Calculated properties

* HfSrP2O8 (P-3m1): DD-r²SCANH theoretical smallest direct gap 8.115 eV
* SrB2S4 (Cccm): TASK m_e* 0.62 m_e
* LuAuOS (Cmme): r2SCAN meta-GGA m_e* 0.72 m_e
* Zn3CdMgS5 (R3m): MACE-MPA-0 (machine-learned potential) (remark: without LO-TO splitting) top zone-centre optical mode 356 cm-1